Calculated properties

Si2Cl6 on clean InP(110), coverage 0.68 per nm², intact / r2SCAN+rVV10 (remark: at best metastable, as a reacted form is lower in r2SCAN+rVV10) / deformation energy of the surface 0.61 eV / deformation energy of the adsorbate 2.57 eV / interaction energy of the deformed adsorbate and surface -4.32 eV / nonlocal dispersion term of the adsorption energy -0.63 eV
C2H5SH adsorbed on bare Ti(0001), coverage 0.84 per nm², intact / r2SCAN+rVV10 (remark: the slab's magnetism is unchecked; the slab's magnetism is probably much exaggerated; at best metastable, as a reacted form is lower in r2SCAN+rVV10) / deformation energy of the surface 0.03 eV / deformation energy of the adsorbate 0.05 eV / interaction energy of the deformed adsorbate and surface -1.58 eV / nonlocal dispersion term of the adsorption energy -0.30 eV
SiI4(ads) on β-Si3N4(0001), surface termination 6.0 NH2/nm² + 6.0 NH/nm², coverage 0.67 per nm², intact / r2SCAN+rVV10 / deformation energy of the surface 0.02 eV / deformation energy of the adsorbate 0.01 eV / interaction energy of the deformed adsorbate and surface -0.57 eV / nonlocal dispersion term of the adsorption energy -0.38 eV / zero-point energy change on adsorption 0.01 eV / highest harmonic wavenumber of the adsorbate 410 cm-1
SiH(NMe2)3 adsorbed on α-quartz SiO2(0001) with 9.7 geminal silanols per nm², coverage 0.70 per nm², intact / r2SCAN+rVV10 / deformation energy of the surface 0.32 eV / deformation energy of the adsorbate 0.17 eV / interaction energy of the deformed adsorbate and surface -1.29 eV / nonlocal dispersion term of the adsorption energy -0.49 eV
CO adsorbed on a free monolayer of h-BN, coverage 0.74 per nm², intact / r2SCAN+rVV10 / deformation energy of the surface 0.00 eV / deformation energy of the adsorbate 0.00 eV / interaction energy of the deformed adsorbate and surface -0.12 eV / nonlocal dispersion term of the adsorption energy -0.08 eV / zero-point energy change on adsorption 0.01 eV / highest harmonic wavenumber of the adsorbate 2185 cm-1
SiF4/H:4H-SiC(0001), with each top-layer Si bonded to a single H, coverage 1.02 per nm², intact / r2SCAN+rVV10 / deformation energy of the surface 0.00 eV / deformation energy of the adsorbate 0.00 eV / interaction energy of the deformed adsorbate and surface -0.18 eV / nonlocal dispersion term of the adsorption energy -0.14 eV / zero-point energy change on adsorption 0.01 eV / highest harmonic wavenumber of the adsorbate 1023 cm-1
SiF4 adsorbed on fluorinated β-Ga2O3(010), with 2.9 terminal F and 8.7 bridging F per nm², coverage 0.73 per nm², intact / r2SCAN+rVV10 (remark: the surface is metastable, as it has a lower form) / deformation energy of the surface 0.10 eV / deformation energy of the adsorbate 0.16 eV / interaction energy of the deformed adsorbate and surface -1.06 eV / nonlocal dispersion term of the adsorption energy -0.27 eV / zero-point energy change on adsorption 0.03 eV / highest harmonic wavenumber of the adsorbate 1057 cm-1
OH on the bare aluminum (111) surface, coverage 0.91 per nm², intact / r2SCAN+rVV10 / deformation energy of the surface 0.10 eV / deformation energy of the adsorbate 0.01 eV / interaction energy of the deformed adsorbate and surface -4.05 eV / nonlocal dispersion term of the adsorption energy -0.10 eV / zero-point energy change on adsorption 0.12 eV / highest harmonic wavenumber of the adsorbate 3646 cm-1
ZnEt2 adsorbed on Si0.5Ge0.5(100)-(2×1), with one Cl on each dimer atom, coverage 0.82 per nm², intact / r2SCAN+rVV10 (remark: one random arrangement of the alloy; at best metastable, as a reacted form is lower in r2SCAN+rVV10) / deformation energy of the surface 0.00 eV / deformation energy of the adsorbate 0.00 eV / interaction energy of the deformed adsorbate and surface -0.43 eV / nonlocal dispersion term of the adsorption energy -0.28 eV
TiBr4 adsorbate on a clean CoSi2(111) substrate ending in a Si/Co/Si trilayer, coverage 0.91 per nm², intact / r2SCAN+rVV10 (remark: partly dissociated, with a bond stretched by over 18%; at best metastable, as a reacted form is lower in r2SCAN+rVV10) / deformation energy of the surface 0.48 eV / deformation energy of the adsorbate 3.19 eV / interaction energy of the deformed adsorbate and surface -5.11 eV / nonlocal dispersion term of the adsorption energy -0.70 eV / zero-point energy change on adsorption -0.01 eV / highest harmonic wavenumber of the adsorbate 369 cm-1
acetone adsorbed on TiN(111), with a full layer of NH in the places of the next N, coverage 1.08 per nm², intact / r2SCAN+rVV10 (remark: an idealized termination) / deformation energy of the surface 0.05 eV / deformation energy of the adsorbate 0.02 eV / interaction energy of the deformed adsorbate and surface -0.50 eV / nonlocal dispersion term of the adsorption energy -0.28 eV
ZnEt2 adsorbed on Ge(100)-(2×1), with one OH and one H on each dimer, and every OH on the same side of the row, coverage 0.78 per nm², intact / r2SCAN+rVV10 (remark: at best metastable, as a reacted form is lower in r2SCAN+rVV10) / deformation energy of the surface 0.19 eV / deformation energy of the adsorbate 0.09 eV / interaction energy of the deformed adsorbate and surface -1.11 eV / nonlocal dispersion term of the adsorption energy -0.41 eV
WF6 over a complete fcc-hollow H adlayer on Co(0001), coverage 1.19 per nm², intact / r2SCAN+rVV10 / deformation energy of the surface 0.00 eV / deformation energy of the adsorbate 0.01 eV / interaction energy of the deformed adsorbate and surface -0.38 eV / nonlocal dispersion term of the adsorption energy -0.26 eV
Mo(CO)6 adsorbed on bare anatase TiO2(101), coverage 0.86 per nm², intact / r2SCAN+rVV10 / deformation energy of the surface 0.03 eV / deformation energy of the adsorbate 0.06 eV / interaction energy of the deformed adsorbate and surface -0.96 eV / nonlocal dispersion term of the adsorption energy -0.47 eV
SiMe3(OMe) adsorbed on bare θ-TaN(0001), ending in Ta, coverage 1.12 per nm², intact / r2SCAN+rVV10 (remark: the surface is metastable, as it has a lower form; at best metastable, as a reacted form is lower in r2SCAN+rVV10) / deformation energy of the surface 0.19 eV / deformation energy of the adsorbate 1.35 eV / interaction energy of the deformed adsorbate and surface -2.63 eV / nonlocal dispersion term of the adsorption energy -0.68 eV
AlCl3 adsorbed on bare In0.5Ga0.5As(110), coverage 0.69 per nm², intact / r2SCAN+rVV10 (remark: the alloy is an ordered stand-in) / deformation energy of the surface 0.45 eV / deformation energy of the adsorbate 1.06 eV / interaction energy of the deformed adsorbate and surface -3.69 eV / nonlocal dispersion term of the adsorption energy -0.35 eV / zero-point energy change on adsorption 0.02 eV / highest harmonic wavenumber of the adsorbate 538 cm-1
GaCl3/(2×2)-O/Ir(111) with a quarter monolayer of fcc-site O, coverage 0.98 per nm², intact / r2SCAN+rVV10 (remark: at best metastable, as a reacted form is lower in r2SCAN+rVV10) / deformation energy of the surface 0.25 eV / deformation energy of the adsorbate 0.63 eV / interaction energy of the deformed adsorbate and surface -2.79 eV / nonlocal dispersion term of the adsorption energy -0.52 eV / zero-point energy change on adsorption 0.02 eV / highest harmonic wavenumber of the adsorbate 451 cm-1
WCl5 adsorbed on Si(100)-(2×1), with one F on each dimer atom, coverage 0.85 per nm², intact / r2SCAN+rVV10 / deformation energy of the surface 0.22 eV / deformation energy of the adsorbate 0.29 eV / interaction energy of the deformed adsorbate and surface -1.19 eV / nonlocal dispersion term of the adsorption energy -0.54 eV / zero-point energy change on adsorption 0.02 eV / highest harmonic wavenumber of the adsorbate 443 cm-1
N2 over a complete fcc-hollow H adlayer on Ru(0001), coverage 0.99 per nm², intact / r2SCAN+rVV10 / deformation energy of the surface 0.00 eV / deformation energy of the adsorbate 0.00 eV / interaction energy of the deformed adsorbate and surface -0.11 eV / nonlocal dispersion term of the adsorption energy -0.09 eV / zero-point energy change on adsorption 0.01 eV / highest harmonic wavenumber of the adsorbate 2423 cm-1
HCOOH adsorbed on diamond(100)-(2×1), with one H on each dimer atom, coverage 0.99 per nm², intact / r2SCAN+rVV10 / deformation energy of the surface 0.01 eV / deformation energy of the adsorbate 0.00 eV / interaction energy of the deformed adsorbate and surface -0.28 eV / nonlocal dispersion term of the adsorption energy -0.15 eV / zero-point energy change on adsorption 0.01 eV / highest harmonic wavenumber of the adsorbate 3640 cm-1
adsorbed SiH4 on a bare monoclinic HfO2 (-111) surface, coverage 0.76 per nm², intact / r2SCAN+rVV10 (remark: at best metastable, as a reacted form is lower in r2SCAN+rVV10) / deformation energy of the surface 0.95 eV / deformation energy of the adsorbate 1.62 eV / interaction energy of the deformed adsorbate and surface -3.37 eV / nonlocal dispersion term of the adsorption energy -0.26 eV / zero-point energy change on adsorption 0.12 eV / highest harmonic wavenumber of the adsorbate 2217 cm-1
TiF4/fluorinated α-Al2O3(0001) (15.3 bridging F nm⁻²), coverage 0.73 per nm², intact / r2SCAN+rVV10 / deformation energy of the surface 0.01 eV / deformation energy of the adsorbate 0.01 eV / interaction energy of the deformed adsorbate and surface -0.32 eV / nonlocal dispersion term of the adsorption energy -0.19 eV / zero-point energy change on adsorption 0.02 eV / highest harmonic wavenumber of the adsorbate 797 cm-1
OH on the pristine bixbyite Y2O3 (111) surface, coverage 0.52 per nm², intact / r2SCAN+rVV10 / deformation energy of the surface 1.94 eV / deformation energy of the adsorbate 0.01 eV / interaction energy of the deformed adsorbate and surface -4.45 eV / nonlocal dispersion term of the adsorption energy -0.11 eV / zero-point energy change on adsorption 0.12 eV / highest harmonic wavenumber of the adsorbate 3827 cm-1
CH4 adsorbed on amorphous InGaZnO4 with 6.9 OH per nm², coverage 0.86 per nm², intact / r2SCAN+rVV10 (remark: one small patch, and a learned potential made the glass; the surface is metastable, as it has a lower form) / deformation energy of the surface 0.05 eV / deformation energy of the adsorbate 0.00 eV / interaction energy of the deformed adsorbate and surface -0.32 eV / nonlocal dispersion term of the adsorption energy -0.15 eV / zero-point energy change on adsorption 0.05 eV / highest harmonic wavenumber of the adsorbate 3124 cm-1
Si2H6 adsorbed on bare W(110), coverage 0.88 per nm², intact / r2SCAN+rVV10 (remark: partly dissociated, with a bond stretched by over 18%; at best metastable, as a reacted form is lower in r2SCAN+rVV10) / deformation energy of the surface 0.29 eV / deformation energy of the adsorbate 4.37 eV / interaction energy of the deformed adsorbate and surface -10.09 eV / nonlocal dispersion term of the adsorption energy -0.52 eV
Si(nPr)Cl3 adsorbed on bare Cu2O(111), coverage 0.81 per nm², intact / r2SCAN+rVV10 (remark: at best metastable, as a reacted form is lower in r2SCAN+rVV10) / deformation energy of the surface 0.22 eV / deformation energy of the adsorbate 0.08 eV / interaction energy of the deformed adsorbate and surface -1.39 eV / nonlocal dispersion term of the adsorption energy -0.52 eV
W(NtBu)2(NMe2)2 adsorbed on bare Mo(110), coverage 0.65 per nm², intact / r2SCAN+rVV10 (remark: partly dissociated, with a bond stretched by over 18%; at best metastable, as a reacted form is lower in r2SCAN+rVV10) / deformation energy of the surface 0.75 eV / deformation energy of the adsorbate 6.68 eV / interaction energy of the deformed adsorbate and surface -12.12 eV / nonlocal dispersion term of the adsorption energy -1.71 eV
Hf(NMe2)4 adsorbed on GaN(0001), with OH on three in four of the top Ga atoms and H2O on the rest, coverage 0.95 per nm², intact / r2SCAN+rVV10 (remark: the slab has an unscreened polarization field; the surface is metastable, as it has a lower form; at best metastable, as a reacted form is lower in r2SCAN+rVV10) / deformation energy of the surface 0.10 eV / deformation energy of the adsorbate 0.22 eV / interaction energy of the deformed adsorbate and surface -1.10 eV / nonlocal dispersion term of the adsorption energy -0.68 eV
BF3/AlN(0001) with NH2 and NH3 on the top-layer Al atoms in a 3:1 ratio, coverage 1.00 per nm², intact / r2SCAN+rVV10 (remark: the slab has an unscreened polarization field) / deformation energy of the surface 0.82 eV / deformation energy of the adsorbate 1.74 eV / interaction energy of the deformed adsorbate and surface -3.76 eV / nonlocal dispersion term of the adsorption energy -0.21 eV / zero-point energy change on adsorption 0.03 eV / highest harmonic wavenumber of the adsorbate 1123 cm-1
SiMe2(NMe2)2 adsorbed on hydroxylated hexagonal La2O3(0001), with 10.0 OH per nm², coverage 0.83 per nm², intact / r2SCAN+rVV10 (remark: one of several forms of this termination; the surface is metastable, as it has a lower form) / deformation energy of the surface 0.07 eV / deformation energy of the adsorbate 0.15 eV / interaction energy of the deformed adsorbate and surface -1.19 eV / nonlocal dispersion term of the adsorption energy -0.57 eV
HNEtMe adsorbed on bare monoclinic ZrO2(-111), coverage 0.75 per nm², intact / r2SCAN+rVV10 / deformation energy of the surface 0.19 eV / deformation energy of the adsorbate 0.06 eV / interaction energy of the deformed adsorbate and surface -1.83 eV / nonlocal dispersion term of the adsorption energy -0.39 eV
thiophene adsorbed on bare RuAl(110), coverage 1.00 per nm², intact / r2SCAN+rVV10 (remark: at best metastable, as a reacted form is lower in r2SCAN+rVV10) / deformation energy of the surface 0.56 eV / deformation energy of the adsorbate 3.16 eV / interaction energy of the deformed adsorbate and surface -5.94 eV / nonlocal dispersion term of the adsorption energy -0.58 eV